At the DFT-HSE06 level, lithium metaantimonate in Pnna shows a computed band gap of 4.28 eV.